Computed values

* B1 strontia, Hf incorporated on the Sr sublattice (Hf_Sr), substitution level 1/16: rev-vdW-DF2 (remark: doubtful: the moment doesn't fit the electron count, so bands are partly filled on this k-mesh) calculated width of the largest electronic gap close to EF 3.045 eV, calculated HOMO-LUMO energy gap ΔEHL 0.000 eV; vs lab value: undoped SrO (Fm-3m): band gap = 5.8 eV